First-principles data

* PdTe2O5 [C2/c, monoclinic], Nb_{Te} center, 1 in 8: r²SCAN lattice constant a 12.05 Å, lattice constant b 5.559 Å, lattice constant c 7.433 Å, mean distance from the doped site to its 3 nearest neighbours 1.921 Å, change in volume per atom -3.909 %
* IrIBr2 [C2, monoclinic]: rVV10 hole mass (harmonic mean over directions) 1.974 m_e, shear modulus (Hill average) 11.79 GPa, Young's modulus (Hill average) 30.59 GPa, highest zone-centre vibration of the computed cell 197.5 cm⁻¹, energy of mixing from IrI3 and IrBr3 in the C2/m structure 9.195 meV/atom, Poisson's ratio (Hill average) 0.298